Task: estimate the r2SCAN result for AsOF in Pna21.
Answer: r2SCAN gap without the coupling 4.55 eV

Q: What does r2SCAN give for monoclinic Rh4Mg7La3 in No. 12?
A: The mean Bader charge (La) is 1.26 e, the mean Bader charge (Mg) is 1.29 e and the mean Bader charge (Rh) is -3.20 e.

Task: estimate the r2SCAN result for tetragonal Sc5ZnSe4 in No. 87.
Answer: resistivity times mean free path along worst axis 34.3 ×10⁻¹⁶ Ω m²

Q: What does r2SCAN give for orthorhombic MoV3B4 in No. 25 (remark: metallic, and in good metals electrons carry most of the heat)?
A: The bulk over shear modulus is 1.26, the longitudinal sound speed is 9.72 km/s, the transverse sound speed is 6.04 km/s, the mean sound speed is 6.66 km/s, the Debye temperature is 942 K and the minimum lattice thermal conductivity is 2.7 W/(m K).